Simulation summary

According to PBEsol, the (11-20) surface of AlCu (P-6m2) (5.5 Å film) has a surface energy of 1.32 J/m2.